Calculated properties

[DFT (PBEsol)] TiTa2Mo5 [I4/mmm], +1.6% uniaxial strain along [110]: DOS within ~0.2 eV of E_F = 0.749 states/eV per atom, strain-induced change in total energy = 2.143 meV per atom, uniaxial tensile stress (negative in compression) = 3.108 GPa
[r2SCAN+D3(BJ)] C2N2S3 [Pnma], on the lattice of C2N2Se3 (remark: doubtful): reciprocal of the direction-averaged inverse hole effective mass = 3.144 m_e
[rev-vdW-DF2] diantimony trisulfide [P2_1/m]: absorption edge at α = 10 μm⁻¹ = 1.408 eV, reflectance (589 nm) = 51.30 %, optical constant n at 589 nm = 4.901, extinction coefficient k at 589 nm = 2.331, optical constant n at 193 nm = 1.141, extinction coefficient k at 193 nm = 1.809; vs observed: Sb2S3 (Pnma): refractive index 3.308 (at 1550 nm, crystalline state, ellipsometry)
[vdW-DF2] BiAsTe [Pnma]: θ_D from elastic constants = 128.1 K
[DFT (PBEsol)] In6P3AsSb2 [P3m1]: bulk modulus B = 54 GPa
[PBEsol+DMFT] LaCoPb6 [P4/mmm]: maximum long-time d-shell magnetic moment in the paramagnetic phase = 0.599 μ_B, maximum short-time (τ = 0) d-shell moment = 1.482 μ_B, quasi-particle mass in units of the bare band mass = 1.434
[rev-vdW-DF2] HgMgSe2 [Pmmn]: average volume per atom = 27.2 Å³/atom
[SevenNet-0 (machine-learned potential)] Hf2Co [I4/mcm] (remark: without LO-TO splitting): highest Γ-point phonon frequency = 203 cm^-1
[DFT (PBEsol)] IrGa2Al6 [P-62m]: minimum optical phonon frequency ω_min at the Γ point (imaginary modes negative) = 92.12 cm^-1
[DFT (PBEsol)] BaSrFe4O8 [P-31m] (remark: not the ground state): largest atomic spin magnetic moment = 3.878 μ_B
[DFT (PBEsol)] FeCo3Ge [Cmcm], at 4 GPa: DOS within ~0.2 eV of E_F = 0.699 states/eV per atom, degree of spin polarisation around E_F = -32.41 %, largest atomic spin magnetic moment = 2.666 μ_B
[DFT (PBEsol)] NiPtAg4Cu10 [Pm]: average volume per atom = 13.0 Å³/atom
[N12] Y2Ir2Co [Immm], at 5 GPa: calculated VBM–CBM gap = 0.00 eV
[SevenNet-l3i5+D3(BJ) (machine-learned potential)] Y2ScInO6 [R-3]: bulk modulus B = 124 GPa
[WC] Mg3La4Sn [R-3m] (remark: doubtful: it includes the strain energy of another functional's geometry): formation energy = -0.27 eV per atom
[r2SCAN meta-GGA] Ti4Mn3Fe [I4/mmm], +0.8% uniaxial strain parallel to [001]: average volume per atom = 13.0 Å³/atom
[r2SCAN+SOC] ScRhGa [Pnma]: DOS within ~0.4 eV of E_F = 0.597 states/eV per atom
[HISS] IrCu4Ag [P3m1], +3% uniaxial strain parallel to [11-20] (remark: doubtful: the average over energy may be far from the value at the Fermi level itself, and can even change the other way): DOS within ~0.2 eV of E_F = 0.329 states/eV per atom
[rev-vdW-DF2] W2MoTiTe8 [P3m1]: formation energy = -0.23 eV per atom
[HSE06 hybrid DFT] Zr3Ru3Ge2Si [P-62m]: DOS within ~0.2 eV of E_F = 0.321 states/eV per atom
[PET-MAD-S 1.6 (machine-learned potential)] Pb3Zn3S2Se4 [P3m1] (remark: without LO-TO splitting): highest Γ-point phonon frequency = 297 cm^-1
[DFT (PBEsol)] ZnCdSi2As4 [I-4]: bulk modulus B = 71 GPa
[GLLB-SC] ordered Ge1.5Si1.5N4 [R3]: average electron effective mass = 0.35 m_e
[HSE06 hybrid DFT] YLuAu6 [Pmm2]: average volume per atom = 19.5 Å³/atom